Simulation summary

formula, symmetry, case, method, remark, result
reaction Ru(acac)2(CO)2* → Ru(acac)(CO)2* + acac* on Al/Ru-terminated RuAl(110), -, acac: acetylacetonate, harmonic transition-state theory on RPBE//rev-vdW-DF2, "DFT didn't follow the whole path; the reactant is unbound in this method, so this means little", log10(kf/s⁻¹) at 200 °C 6.9; log10(kf/s⁻¹) at 300 °C 8.0; log10(kf/s⁻¹) at 400 °C 8.8
"polar orthorhombic ZrO2 (S.G. 29, Pca21), 3.12% O site vacancies, uncompensated", -, "biaxially strained (+2%) (111) film, Zr32O62 cell, single-domain polarization reversal passing through the tetragonal phase", r²SCAN+rVV10, not checked against measurements, "ΔEsw (switching barrier) 32.7 meV per formula unit; energy offset of the reversed-polarization state from the starting state, without dopant migration 2.4 meV per formula unit; Ps along c (ΔP/2) 49.7 μC/cm²; out-of-plane spontaneous polarization 28.4 μC/cm²"
F on O's site in amorphous In-Zn oxide (In:Zn = 1:2), -, "at an O site originally bonded to Zn at 1.96 Å, Zn at 2.03 Å, In at 2.06 Å, In at 2.46 Å, Fermi level at the conduction band minimum, against ½F2 and ½O2", HISS, a learned potential made the glass; not checked against measurements; one site in one model, "E_form, charge state +1 -1.63 eV"
hydrogen interstitial close to the amorphous La2O3/amorphous HfO2 interface, -, "site in a-HfO2 at 3.8 Å from interface no. 1, bound to 1 O in the +1 state and to 2 Hf plus 2 La in the -1 state", DFT-HSE06, one site in one model; its depth differs with its charge; this method missed its lab check, "Hubbard U of the defect level, U_eff, with q = 0 as the middle charge state -3.90 eV"
TiAlN2, "I4_1/amd, No. 141", "boron trapped by the aluminum vacancy, B-N coordination number 3, one Ti leaves its site to form the antisite Ti_Al", DFT-r2SCAN, -, "B vibrational energy ħω (lowest of three modes, frozen host lattice) 76 meV; second-lowest of the three local vibrational mode energies of B (host atoms fixed) 100 meV; highest vibrational mode energy ħω of B (host atoms fixed) 106 meV"
a-Ga2O3:O_i, -, "at the position where it settles into a peroxide moiety at charge 0, one O bridging Ga atoms at 1.97 and 1.98 Å, the other bridging Ga atoms at 1.94 and 1.95 Å", HISS, "a learned potential made the glass; not checked against measurements, and a related check on crystals missed; a single hole may be bound too weakly; one site in one model; includes a lasting rearrangement of the glass", double acceptor level (1−/2−) below Ec 2.55 eV; double acceptor level (1−/2−) above Ev 2.09 eV
tetragonal strontium titanium trioxide, -, "sodium substituting for strontium complexed with sodium substituting for strontium, charge -1, spin 1/2, about C1 symmetry, nucleus: O with 2 Ti at 1.90 to 1.98 Å and 2 Sr at 2.69 to 2.73 Å, 2.72 Å from the atom with the most spin, mean of 2 alike", r²SCAN on HSE06 geometries, this charge is never the stable one; some of the distortion may be the host's own, N↑ − N↓ in the atom's Voronoi cell 0.067 electrons
4H-SiC, P63mc, "Ge on Si's site next to S on C's site, on the hexagonal site of C and the hexagonal site of Si, net spin 0 μB at charge +2 and 1 μB at charge +1", DFT-r2SCAN, the pair isn't bound at some charges; such energies were too low in their lab check, vertical photoionization energy for electron emission from charge state +1 1.12 eV; vertical emission energy for radiative hole capture at charge state +1 1.49 eV
amorphous SiOₓ with x = 1.5 (modelled as Si44O66), -, "one NH3 molecule, at one cell's lowest site, centred 2.84 Å from the nearest atom of the undisturbed glass, closest contact H to O 2.22 Å, at rest", r²SCAN+rVV10, the glass is a bond-switching model, "highest harmonic eigenfrequency of the guest with the glass immobilised 3560 cm-1; ω_harm of the guest (2nd highest mode, fixed host) 3540 cm-1; 3rd highest guest harmonic frequency in the frozen-host approximation 3430 cm-1; 4th highest harmonic vibrational wavenumber of the guest in the rigid glass 1630 cm-1; 5th highest harmonic vibrational wavenumber of the guest in the rigid glass 1620 cm-1; 6th highest harmonic vibrational wavenumber of the guest in the rigid glass 1130 cm-1"
"hydroxylated wurtzite ZnO(0001), with 5.6 bridging OH per nm²", -, "surface O atom (bonded to Zn, and to Sn of the adsorbate; 0.5 Å above the adsorbate-free surface's top heavy atom) beside the adsorbed product of the step O-H* + SnBr4 → O-SnBr3* + HBr, coverage 0.92 per nm²", HSE06 ΔSCF on r²SCAN+rVV10 geometries, "its lab check passed, but had no case like this; the slab has an unscreened polarization field; the slab's own field lowers the top's lines by roughly 0.2 eV against the substrate's; the product may have lower forms", binding energy Eb of the oxygen 1s level with respect to the vacuum level of the surface without adsorbates (calibrated to one measured line) 532.54 eV; O 1s chemical shift referenced to the substrate's own O 1s line -0.57 eV
CH2CHCHCH2* → CH2CHCHCH* + H* on Rh(100), -, -, RPBE//rev-vdW-DF2, -, "intrinsic activation energy of the surface step, from the adsorbed reactant 0.65 eV; transition-state energy referenced to the vapor-phase reactant -0.73 eV"
amorphous GaZnO_x (Ga/Zn = 1/5), -, "Zn atom (bonded to 5 O; 3.99 Å from the defect) at an O vacancy holding one H (charge +1; as H on metal; the missing O was bonded to 1 Ga and 2 Zn; nearest metals Zn at 1.7 Å, Zn at 1.9 Å, Ga at 2.4 Å, Zn at 2.8 Å and Zn at 2.8 Å)", DFT-r2SCAN, "not checked against measurements; a learned potential made the glass; without the cell's charged background, about 0.2 eV higher per unit of positive charge; with the core hole its sign may differ", "initial-state Zn 1s core-level binding energy shift relative to the Zn average in the defect-free film 0.16 eV; Zn 1s BE shift (initial state only, same atom, defective minus pristine) 0.11 eV"
Si2N2O (disilicon dinitride oxide), "Cmc2_1, No. 36", "antisite oxygen on the nitrogen sublattice, N↑ − N↓ equivalent to 1 μB at q = -2 and 0 μB at q = -3", DFT-r2SCAN, one charge is never the lowest (negative U); such values missed their lab check, "E_rel (q = -2, from the q = -3 geometry) 1.70 eV; E_rel (q = -3, from the q = -2 geometry) 1.31 eV"
bixbyite diindium trioxide, -, "chromium substituting for indium, charge +2, spin 1/2, on the In site with 6 O at a mean 2.19 Å, about C2 symmetry, nucleus: Cr with 6 O at 1.73 to 2.24 Å, part of the defect and with the most spin", DD-PBE0 on HSE06 geometries, "transition-metal guests' couplings missed their lab check; the orbital term is left out, and may be large", isotropic component of the chromium-53 hyperfine tensor 28.9 MHz; ⁵³Cr dipolar hyperfine coupling A_dip (A∥ = A_iso + 2A_dip) 26.1 MHz
"initially bare amorphous InGaZnO4, then modified (added HF: 1.7 per nm²)", -, "recoil ejection of F from the surface, kick along the outward normal to the F atom, which has 1 F-Ga bond to the surface and lies 0.36 Å below the highest atom, 1.16 nm² cell at 0 K", r²SCAN molecular dynamics, not checked against measurements; a learned potential made the glass, critical recoil energy 6.33 eV; threshold recoil energy as a multiple of the removal energy without relaxation 1.12
amorphous InGaO_x (In/Ga = 1/2), -, "O atom (bonded to 2 In and 1 Ga; 3.79 Å from the defect) at an O vacancy holding one H (charge +1; as H on metal; the missing O was bonded to 3 Ga; nearest metals Ga at 1.6 Å, Ga at 2.8 Å, Ga at 2.9 Å, In at 3.1 Å and Ga at 3.5 Å)", HSE06 on r²SCAN geometries, such values missed their lab check; a learned potential made the glass, ¹⁷O quadrupolar coupling constant C_Q 5.89 MHz
theta-aluminum(III) oxide, -, "interstitial chlorine diffusion, path: the lowest for long-range travel along one line, charge +1", DFT-r2SCAN, a rival form or path lies close; not checked against measurements, "lowest principal value of the migration dipole tensor, P_saddle − ⟨P_ground⟩ with the ground state averaged over its orientations (positive when it dilates the lattice) -10.3 eV; intermediate principal component of the activation elastic dipole, saddle point minus orientation-averaged ground state (positive if it expands the crystal) -2.8 eV; highest principal value of the activation elastic dipole tensor (saddle point minus orientation-averaged ground state, positive for expansion) 6.3 eV"
reaction Ti(N(CH3)2)2Cl2* → Ti(N(CH3)2)2Cl* + Cl* on Si-terminated C54-TiSi2(111) precovered with 7.3 CH3 per nm², -, 1.36 nm² surface supercell, harmonic transition-state theory on rev-vdW-DF2, "this method missed its lab check on clean surfaces' barriers; the layer has a lower arrangement that the search missed; the surface itself rearranges; counts from the reactant's rearranged layer; the top may be too high, as its layer is in a higher form than the reactant's; may include a further rebuilding of the surface; may be too fast, as any rise to the separated fragments isn't counted", "log10 of the reactive uptake coefficient at 300 °C, excluding site blocking by the layer -17.3"
amorphous GaZnO_x (Ga/Zn = 5/1), -, "Ga atom (neighbours O at 1.83, 1.83, 1.84 and 1.85 Å; nearest metal Ga at 3.03 Å; 2.19 Å from the defect) at an O vacancy (charge +2; the missing O was bonded to 3 Ga; nearest metals Ga at 2.0 Å, Ga at 2.2 Å, Ga at 2.2 Å, Ga at 3.1 Å and Ga at 3.6 Å)", LAK on r²SCAN geometries, such values missed their lab check; a learned potential made the glass, ⁷¹Ga C_Q 19.7 MHz; EFG asymmetry parameter η 0.25
substitutional Sn on the Al site at the Σ3 (112)[1-10] symmetric tilt grain boundary of CsCl-type IrAl, -, Γ = 1/0.88 atoms/nm², RPBE, not checked against measurements, "Rice-Wang change in work of separation per solute atom, solute at its most stable site on either fracture surface (negative if embrittling) -2.15 eV"
"In-Ga-Zn oxide (amorphous, 10:1:1 metal atomic ratio)", -, metal atom (of those within 4 Å) whose 1s level changes most at an O vacancy (charge +2), DFT-r2SCAN, "such values missed their lab check, which had only other elements; a learned potential made the glass; some sites aren't minima in HSE06; some sites include a lasting rearrangement of the glass", "mean absolute nuclear quadrupole coupling constant C_Q of indium-115 across 26 sites where that atom is indium 271 MHz; ¹¹⁵In quadrupole coupling e²qQ/h (C_Q), smallest magnitude among 26 sites occupied by In 63 MHz; maximum magnitude of the ¹¹⁵In quadrupolar coupling constant C_Q over 26 In sites 549 MHz; 1σ width of the distribution of indium-115 quadrupolar coupling (C_Q) magnitudes over 26 In sites 114 MHz; average absolute ¹¹⁵In quadrupole coupling constant C_Q for the 5 sites where In is bonded to 4 O 391 MHz; average absolute ¹¹⁵In quadrupole coupling constant C_Q for the 19 sites where In is bonded to 5 O 254 MHz"
reaction HCOOH* → CHOH* + O* on Ru(0001) precovered with 1.3 DMPD per nm², -, "1.59 nm² cell, dmpd: 2,4-dimethylpentadienyl", harmonic transition-state theory on RPBE//rev-vdW-DF2, any barrier to entering the layer is left out, "log10 of the reactive uptake coefficient at 300 °C, excluding site blocking by the layer -11.4"
monoclinic zirconium(IV) oxide, -, "ruthenium substituting for zirconium, charge -1, spin 1/2, about C1 symmetry, nucleus: O with 3 Zr at 2.09 to 2.15 Å, 2.72 Å from the atom with the most spin", r²SCAN on HSE06 geometries, in a test radical the isotropic part was over 25% off the all-electron value, a_iso(¹⁷O) -25.4 MHz; A_dip(¹⁷O) (A∥ = A_iso + 2A_dip) -6.42 MHz
α-quartz silicon(IV) oxide, "P3_221, No. 154", "gallium substituting for silicon complexed with a copper interstitial, charge +1, spin 1/2, about C1 symmetry, nucleus: Si with 4 O at 1.59 to 1.64 Å, 2.82 Å from the atom with the most spin", DFT-HSE06, -, N↑ − N↓ in the atom's Voronoi cell 0.002 electrons; atomic d spin population ρd (PAW sphere) 0.001 electrons